First-principles data

V8Ni in I4/mmm; DFT (PBEsol); bulk modulus K 204 GPa
YHfGe in P4/nmm; DFT (PBEsol); bulk modulus K 92 GPa